| formula | symmetry | system | functional | result |
|---|---|---|---|---|
| In₄Ni₄Bi₃Sb | P-43m | - | PET-OMat-S (machine-learned potential) | V/N 22 A^3/atom |
| ordered Cd₀.₅Hg₀.₂₅Zn₀.₂₅Se | Cm | -0.8% biaxial strain in the (001) plane | HSE | lattice parameter along the a axis 14.06 Å; unit-cell parameter b 4.230 Å; c 7.460 Å; calculated density 6.121 g/cm³; average nearest-neighbour interatomic distance 2.561 Å; shortest center-to-vertex distance in the Hg coordination polyhedron 2.646 Å |